Calculated properties

RbKCa$_2$Sb$_2$ [P4mm, #99] | DFT-HSE06 (remark: doubtful: it includes the strain energy of another functional's geometry) | ΔE$_f$: -0.90 eV/atom
Mo$_4$S$_3$Se$_3$Te$_2$ [P3m1, #156] | rVV10 | ΔE$_f$: -0.40 eV/atom
WMo$_2$S$_5$Te [P3m1, #156] | DFT (LDA) | ΔE$_f$: -0.89 eV/atom
BeAu$_2$I$_3$Br [Cm, #8] | DFT (LDA) (remark: doubtful: it includes the strain energy of another functional's geometry) | ΔE$_f$: -0.49 eV/atom